Computed values

formula & symmetry & system & method & result \\
\hline
4H-SiC & - & indium replacing carbon (In_C), site 2b, first coordination shell 4 × Si, average site–Si distance 1.88 Å & HSE06 & distance from the In atom to its nearest neighbour, Si (charge +4) 2.38 Å; displacement of the In atom from the lattice site (charge +4) 0.11 Å; distance from the In atom to its nearest neighbour, Si (charge +3) 2.37 Å; displacement of the In atom from the lattice site (charge +3) 0.08 Å; distance from the In atom to its nearest neighbour, Si (charge +2) 2.36 Å; displacement of the In atom from the lattice site (charge +2) 0.02 Å \\
tetragonal ordered Ge0.25Si0.75 & P-4m2, no. 115 & indium replacing silicon (In_Si), ordered alloy, Wyckoff position 2g with 2 Si and 2 Ge neighbors at an average distance of 2.38 Å & HSE06 & distance from the In atom to its nearest neighbour, Si (charge 0) 2.51 Å; displacement of the In atom from the lattice site (charge 0) 0.05 Å \\